Calculated properties

Crystal & Symmetry & Method & Bulk resistivity × MFP, directional mean [10⁻¹⁶ Ω m²] & in-plane ρ$_{0}$ × λ (⊥ c) [10⁻¹⁶ Ω m²] & ρ$_{0}$ × λ (∥ c) [10⁻¹⁶ Ω m²] & ν$_{VRH}$ & Longitudinal wave velocity of the polycrystalline aggregate [km/s] & Transverse sound velocity v$_{t}$ of the polycrystalline aggregate [km/s] \\
\hline
rhombohedral GaMg$_{2}$Ge & R3m & PBEsol & 12.45 & 16.84 & 8.190 & 0.402 & 3.985 & 1.611 \\